Computed values

Crystal	Symmetry	System	Theory	Remark	Result
the transition state of the gas-phase ligand exchange HfCl4 + GeH4 → HfHCl3 + GeH3Cl	-	singlet path	ωB97X-D3(BJ)	-	magnitude of the imaginary frequency 190 cm-1; Hf-Ge distance (additional bond between the two reactants) 2.93 Å; Hf-Ge Mayer bond order (additional bond between the two reactants) 0.29; total Hirshfeld charge on the first reactant's atoms -0.13 e
antiferroelectric lead zirconate	-	Au at an interstitial site	r²SCAN	this charge state isn't settled	distance from the Au atom to its nearest neighbour, O (charge +5) 2.00 Å; distance from the Au atom to its nearest neighbour, O (charge -5) 2.67 Å
rutile germanium dioxide	P42/mnm	pair made of Al replacing Ge and F replacing O, charge 0, atom: O with 2 Ge at 1.86 to 1.87 Å and 1 Al at 1.87 Å, 1.9 Å from the defect	PBEsol ΔSCF on r2SCAN geometries	such values missed their lab check	core-level O 1s binding-energy shift (relative to the perfect crystal) -0.37 eV
amorphous Ru60W15C25	-	melt-quenched	PBEsol	some light atoms bonded to each other; a learned potential made the glass	density of states at the Fermi level 0.73 states/(eV atom)
monoclinic hafnium oxide	P21/c	pair made of Ca replacing Hf and N replacing O, charge +1, spin 1, on the O site with 3 Hf at a mean 2.08 Å, about C1 symmetry, nucleus: Hf with 6 O at 2.04 to 2.20 Å and 1 N at 2.30 Å, 2.3 Å from the atom with the most spin	r2SCAN on HSE06 geometries	the isotropic part lacks core polarization	isotropic ¹⁷⁷Hf hyperfine coupling a 9.83 MHz; axial ¹⁷⁷Hf hyperfine coupling b (A∥ = a + 2b) 3.34 MHz
amorphous In-Ga oxide (In:Ga = 1:2)	-	O atom (bonded to 1 In and 3 Ga; 3.84 Å from the defect) at an O vacancy holding one H (charge +1; as H on metal; the missing O was bonded to 3 In and 1 Ga; nearest metals Ga at 1.9 Å, In at 2.1 Å, In at 2.3 Å, In at 2.7 Å and In at 3.6 Å)	r²SCAN	not checked against measurements; a learned potential made the glass; without the cell's charged background, about 0.2 eV higher per unit of positive charge; with the core hole its sign may differ	initial-state O 1s binding-energy shift (relative to its element's mean in the defect-free film) 0.20 eV; initial-state O 1s binding-energy shift (relative to the same atom without the defect) 0.09 eV
TiAlN2	I41/amd	He bound to the Al vacancy, He next to 6 N and 4 Al, one Ti atom moved from its own site to a site of Al, including the vacancy's formation, He taken from He gas, removed Al referred to the pure element	PBEsol on rescaled r2SCAN geometries	not checked against measurements	solution energy (without zero-point energy) 2.65 eV; solution energy (with zero-point energy from r2SCAN) 2.76 eV
SiH3N(CH3)2 adsorbed on Si-terminated CoSi2(111) precovered with 3.4 (EtCp) per nm²	-	1.49 nm² cell	rev-vdW-DF2	the layer has a lower arrangement that the search missed	C-N bond length within the adsorbate 1.45 Å; N-Si bond length within the adsorbate 1.73 Å; longest Si-H bond length within the adsorbate 1.50 Å